DFT results

When Li2LuInO4 (I-4m2) is calculated with DFT (r2SCAN) (remark: without LO-TO splitting), the top zone-centre optical mode is 540 cm^-1.
When a two-dimensional (2D) nanosheet of arsenic selenide (in-plane strain: +0.8%, biaxial) is calculated with DFT (PBEsol) (remark: without LO-TO splitting), the top zone-centre optical mode is 289 cm^-1.
We ran optB86b-vdW on a two-dimensional (2D) nanosheet of molybdenum disulphide (remark: without LO-TO splitting) and found that its top zone-centre optical mode is 462 cm^-1.
We ran DFT (LDA) on trititanium aluminide (Fm-3m) (remark: without LO-TO splitting) and found that its top zone-centre optical mode is 321 cm^-1.